First-principles data

Formula & Symmetry & Case & Theory & LDA energy relative to the mixture of competing phases [meV/atom] \\
\hline
Fe5Co4Al & P4/mmm & compare: mixture & LDA against the same mixture relaxed again & 55 \\